First-principles data

BaCaTi2O6 in P4mm, no. 99 | PBEsol+U (remark: doubtful) | harmonic mean of the directional hole effective masses: 1.373 m_0
LaNbO4 in Cmmm, on the lattice of YNbO4 | DFT-PBEsol | harmonic mean of the directional hole effective masses: 1.183 m_0